Ba2SnSiGe2 [Pc] was studied in vdW-DF2 (remark: doubtful: it includes the strain energy of another functional's geometry), where its mixing enthalpy with respect to P2/c BaSiGe and P2/c BaSnGe equals 7.365 meV/atom.